formula; space group; system; method; remark; result
a free-standing (110) film of 5 cation layers cut from polar orthorhombic (Pmn21) HfO2; -; indexed on a 3.4 × 5.1 × 3.8 Å cell, with 4 H2O taken up on each face per 47 Å² cell; r2SCAN+rVV10; not checked against measurements; "mean bond distance from surface OH to its 2 neighbouring cations 2.16 Å; mean net Bader charge of OH bridging 2 cations at the surface -0.70 e; average metal–H2O bond length of surface μ_1-H2O 2.31 Å; average Bader charge of surface H2O bonded to 1 cation 0.00 e"
the reaction PH* → H* + P* on Si-terminated tetragonal MoSi2(112); -; -; harmonic transition-state theory on r2SCAN+rVV10//rev-vdW-DF2; "the same calculation in rev-vdW-DF2 missed its lab check on barriers; the surface itself rearranges; the barrier may be too low, as DFT didn't follow the whole path"; "log10(k1/s⁻¹), forward step, T = 200 °C 11.5; log10(k1/s⁻¹), forward step, T = 300 °C 11.7; log10(k1/s⁻¹), forward step, T = 400 °C 11.9; base-10 logarithm of the per-site reverse rate constant in s⁻¹ at 300 °C and unit coverages 4.5"
low-density a-InGaZnO4 (ρ = 5.24 g/cm³); -; O atom (bonded to 2 In and 2 Zn at 2.01 to 2.20 Å), defect-free, quenched sample 4; r2SCAN with semicore states; "such values missed their lab check; a learned potential made the glass"; ¹⁷O quadrupole coupling constant (C_Q) 3.04 MHz
cyclo[C(CHCH)CHCHCHCHCH]* + O* → cyclo[C(CHC)CHCHCHCHCH]* + OH* on Ru(0001); -; -; optB88-vdW//rev-vdW-DF2; not checked against measurements; ΔE of reaction with adsorbates at infinite separation 0.48 eV
gas-phase reaction MnH(CO)5 → Mn(CO)5 + H; -; -; CCSD(T)//PBE0-D3(BJ); "not checked against measurements; a large T1 diagnostic"; bond dissociation enthalpy at 298 K 293.8 kJ mol⁻¹
IrO2 (iridium dioxide); P4_2/mnm; dissolved W, rich limits set by the pure elements or spontaneous vacancies, ignoring other compounds; optB86b-vdW on r2SCAN geometries; not checked against measurements; "Q_int (equilibrium, Ir-rich, from the most stable site) 6.83 eV; Q_int (equilibrium, O-rich, from the most stable site) 9.66 eV"
OH-terminated α-cristobalite SiO2(101) bearing 4.9 single Si–OH groups per square nanometer; -; "surface O atom (bonded to H and Si, and to Hf of the adsorbate; level with the adsorbate-free surface's top heavy atom) beside the adsorbed product of the step Hf-O-H* + SiMe3(NMe2) → Hf-O-SiMe3* + HNMe2 (earlier: HfCl4 binds at O-H and loses Cl as HCl, then H2O replaces the grafted group's Cl with OH, releasing HCl (three times)), coverage 0.61 per nm²"; HSE06 ΔSCF on r2SCAN+rVV10 geometries; "its lab check passed, but had no case like this; the product may have lower forms"; "O 1s XPS binding energy referred to the vacuum level of the surface before adsorption and calibrated to a single measured peak 539.60 eV; O 1s relative binding energy (substrate line set to zero) 1.64 eV"
Rh; Fm-3m; free-standing 0.63 nm diameter [110] nanowire, 6 atoms per repeat, 300 K, current along the wire; PBEsol on rescaled r2SCAN geometries; "not checked against measurements; functionals differ widely on its moments"; "ballistic conductance Gb with EF shifted by -0.2 eV 8.00 G₀; ballistic conductance Gb with EF shifted by -0.1 eV 8.01 G₀; ballistic conductance Gb with EF shifted by +0.1 eV 6.06 G₀; ballistic conductance Gb with EF shifted by +0.2 eV 5.85 G₀"
W (110), bare; -; "reaction [C2H3O2]* + Ru(tmm)(CO)3 → [C2H3O2]Ru(tmm)(CO)2* + CO (Ru(tmm)(CO)3 = tricarbonyl(trimethylenemethane)ruthenium) at a full inhibitor layer of acetic acid (bound by AcOH → C2H3O2* + ½ H2; 7.4 per nm²), less one molecule per cell,, 1.48 nm² cell, gas at 10 Pa"; transition-state theory on r2SCAN+rVV10; "not checked against measurements; a lower path may exist; an unconfirmed saddle; with estimated vibrations"; "log10 of the site-normalised net rate (s⁻¹) at 150 °C, parallel reactions not considered -26.1; log10 of the site-normalised net rate (s⁻¹) at 250 °C, parallel reactions not considered -21.8; log10 of the site-normalised net rate (s⁻¹) at 350 °C, parallel reactions not considered -18.8"
the second transition state in the aqueous cleavage of the Ga-N bond of GaCl2(H2O)-NH2 (a cluster model of GaN) by HF; -; "3 further explicit waters, etchant at 1 mol/L, a path on which the metal first binds the new group; at this point: Ga-N breaks and H transfer"; ωB97M-V/SMD//B3LYP-D4; -; "Wiberg index of the scissile Ga–N bond to the leaving group 0.12; intrinsic atomic orbital partial charge on the central gallium atom 1.07 e; partial charge on the leaving nitrogen from intrinsic atomic orbital analysis -0.84 e"
Si3N4(0001) (β phase, NH2: 6.0 nm⁻², NH: 6.0 nm⁻²); -; "surface N atom (bonded to H and Si, and to Hf of the adsorbate; accepting an H bond from N; 0.1 Å above the adsorbate-free surface's top heavy atom) beside the adsorbed product of the step N-Hf(NH2)(NMe2)2* + NH3 → N-Hf(NH2)2(NMe2)* + HNMe2 (earlier: Hf(NMe2)4 binds at N-H and loses NMe2 as HNMe2, then NH3 replaces the grafted group's NMe2 with NH2, releasing HNMe2), coverage 0.67 per nm²"; PBEsol ΔSCF on r2SCAN+rVV10 geometries; "its lab check passed, but had no case like this; the product may have lower forms"; "N 1s XPS binding energy referred to the vacuum level of the surface before adsorption and calibrated to a single measured peak 400.34 eV; N 1s relative binding energy (substrate line set to zero) -0.21 eV"
initially bare Si0.5Ge0.5(100), with buckled dimers (p(2×2)), after adsorbing 4.9 F per nm²; -; reaction HF(g) → F(surface) + 1/2 H2(g), 1.23 nm² cell; rev-vdW-DF2//r2SCAN+rVV10; "r2SCAN+rVV10 missed its lab check on metals; a rebuilt layer, which a real surface needn't reach; one random arrangement of the alloy"; average reaction energy from zero to this coverage -1.55 eV
HfN (hafnium mononitride); Fm-3m; randomly placed Hf vacancies, 2.9 per 100 lattice sites, or 6% of the Hf sites, atoms at rest, averaged over directions; LDA + Kubo-Greenwood on PBEsol geometries; not checked against measurements; "residual (zero-temperature) resistivity 15.3 μΩ·cm; residual electrical resistivity normalized by defect concentration 5.3 μΩ cm per % of sites"
gas-phase dissociative electron attachment e⁻ + Bi(NMe2)2 → Bi(NMe2) + NMe2⁻; -; -; CCSD(T)//ωB97X-D3(BJ); "not checked against measurements; a ground state's spin is unsure"; thermochemical threshold at 0 K 0.94 eV
the reaction CH3N(CH2)CH2C(CH3)(O)O* → CH3N(CH2)CH2* + CH3C(O)O* on Cu(111); -; -; RPBE//rev-vdW-DF2; -; forward barrier Ea,fwd, referenced to the adsorbed reactant 0.33 eV
LaClBr + Cl channel of gas-phase LaCl2Br dissociation; -; -; ωB97M-V//ωB97X-D3(BJ); not checked against measurements; bond cleavage energy at 0 K 5.41 eV
4H-silicon carbide; -; complex formed by Ge on the Si site and a C vacancy, 4H polytype, charge +1, spin 1/2, on the hexagonal site of Si and the quasi-cubic site of C, about Cs symmetry, nucleus: C with 4 Si at 1.85 to 1.89 Å, 1.85 Å from the atom with the most spin, mean of 2 alike; r2SCAN on HSE06 geometries; -; spin density integrated over the atom's Voronoi cell 0.030 electrons
inward H diffusion at Al-terminated θ-CuAl2(001); -; the most weakly bound atom of an adsorbed layer of 9.6 H atoms/nm² (7 per cell), with the others left on the surface, from its most stable site on the surface to that up to 2.15 Å deep; rev-vdW-DF2; "not checked against measurements; the saddle leads to a state with another adatom moved"; "energy barrier for the entire pathway, neglecting zero-point vibrational energy 0.68 eV; ZPE(TS) − ZPE(IS) -0.06 eV; pre-exp. factor (300 °C) 7e+12 s⁻¹"
loss of one Cl atom from adsorbed MoO2Cl2 to the Mo(110) surface, leaving MoO2Cl* and Cl*, at a hydrogen precoverage of 10.7 atoms per nm²; -; 1.12 nm² cell; harmonic transition-state theory on optB88-vdW//rev-vdW-DF2; "the same calculation in rev-vdW-DF2 missed its lab check on clean surfaces' barriers; the layer rearranges into a higher form than its reference, and a lower one may exist; it may split as it lands; may be too fast, as any rise to the separated fragments isn't counted"; "log10(k1/s⁻¹), forward step, T = 200 °C 8.5; log10(k1/s⁻¹), forward step, T = 300 °C 9.2; log10(k1/s⁻¹), forward step, T = 400 °C 9.8"
B in place of Ga at the 180° domain wall on (10-10) in wurtzite GaN; -; the zigzag inversion boundary IDB*, charge 0, one defect per 99 Å² of wall, wall moving held flat; r2SCAN+rVV10; not checked against measurements; "migration barrier for the domain-wall step through the defect, easier direction 3.208 eV; barrier to the wall stepping through the defect in the less favorable direction 3.211 eV; overall activation energy for the domain wall to cross the defect, easier direction 3.614 eV; overall DW propagation barrier across the defect site (harder direction) 3.614 eV; clean-wall barrier for an equal wall area 3.439 eV"
α-Al2O3 (0001) (hydroxylated, bridging OH: 15.3 nm⁻²); -; "O atom (bonded to Mo; accepting an H bond from O) of intact adsorbed MoOCl4, coverage 0.73 per nm²"; r2SCAN ΔSCF on r2SCAN+rVV10 geometries; "not checked against measurements; a bond of the surface opens; less sure, as electrons probably drifted into a level that the hole pulls down"; "O 1s core-level shift (CLS) from the line of O bound to Mo in gas-phase MoOCl4 -3.36 eV; O 1s BE shift due to final-state effects, referenced to O bound to Mo in MoOCl4 vapor -1.40 eV"
reaction Ir(acac)3* → Ir(CH3C(O)CC(CH3)O)(acac)2* + H* on Ir(111) precovered with 23.6 B per nm²; -; 1.61 nm² cell, acac: acetylacetonate; r2SCAN+rVV10//rev-vdW-DF2; "the same calculation in rev-vdW-DF2 missed its lab check on clean surfaces' barriers; the surface itself rearranges; the layer rearranges into a higher form than its reference, and a lower one may exist; the search may have missed a lower arrangement of the layer"; ETS − E(separately adsorbed products) 4.87 eV
HF on the Ni/Si-terminated NiSi(010) surface (b < a < c setting); -; -; rev-vdW-DF2; -; "ΔE_ZPE,ads 0.02 eV; Bader charge on the adsorbate (net) -0.09 e; adsorption-induced work function change at a coverage of one adsorbate per 1.16 nm² 0.23 eV; maximum harmonic vibrational wavenumber of the adsorbate 3482 cm-1"
amorphous TiO2 with 4.1×10¹⁴ OH/cm²; -; "reaction C5H13O2Si* + H2 → C5H14O2Si + H* at a full inhibitor layer of trimethoxy(propyl)silane (bound by Si(nPr)(OMe)3 + H* → SiC5H13O2* + CH4O; 2.0 per nm²), 1.46 nm² cell"; rev-vdW-DF2//r2SCAN+rVV10; "r2SCAN+rVV10 missed its lab check on layers' densities and losses; one patch of a glass that a learned potential made"; "activation barrier from the adsorbed state 2.21 eV; ΔETS (vs. separated reactants) 2.15 eV; reaction energy with the products still adsorbed, referenced to the separated reactants 1.26 eV; E(separated products) − E(separated reactants) 2.15 eV; reaction energy from the separated reactants to the separated products, with the surface annealed 1.96 eV; desorption energy E_des of the gas-phase product 0.89 eV"